DFT results

monoclinic zirconium oxide, pair made of La at the Zr position and the O vacancy, charge +2, spin 1/2, on the O site with 3 Zr at a mean 2.09 Å, about C1 symmetry, nucleus: Zr with 7 O at 2.04 to 2.62 Å, 2.62 Å from the atom with the most spin; hybrid DFT (HSE06) (remark: the isotropic part lacks core polarization); axial hyperfine parameter b of ⁹¹Zr (defined by A∥ = a + 2b): -0.30 MHz